First-principles data

PET-OMat-S (machine-learned potential) gives ordered Sc0.125Ga0.125Al0.75N (C2/m) (+0.75% equibiaxial strain in (100)) an atomic volume of 9.1 Å3/atom.
rev-vdW-DF2 gives h-BN (P63/mmc) (+2.4% uniaxial strain along [1-100]) an average strain perpendicular to the loading direction of -0.190 %.
SevenNet-0 (machine-learned potential) predicts that Ca3ZrHf2O9 (calcium zirconium hafnium oxide) (P4/mmm) has an enthalpy of formation of -3.22 eV/atom.
r2SCAN gives Mg2AuGe (F-43m) a mass density of 7.152 g/cm³, an average nearest-neighbor distance ⟨d_NN⟩ of 2.884 Å, an a of 6.661 Å and an average Au-site bond length (8 nearest neighbors) of 2.884 Å.
LDA gives TaNb2N3 (tantalum niobium nitride) (Cmcm) (Cmcm ordered phase, 44% dissimilar pairs) (remark: doubtful: it includes the strain energy of another functional's geometry) an energy relative to the Amm2 ordering of -0.373 meV atom⁻¹.
HSE06@PBE gives PbSrHf2O6 (lead strontium hafnium oxide) (P4/mmm) (lattice parameters set to BaSrHf2O6 values) a computed electronic band gap of 4.52 eV.
PBE+U predicts that Tb3Bi3V2O14 (terbium bismuth vanadium oxide) (R-3m) has an atomic volume of 13.8 Å3/atom.
PBEsol gives Li6NbAsO8 (P2) (uniaxial strain ∥ [010]: +2%) an atomic volume of 9.0 Å3/atom.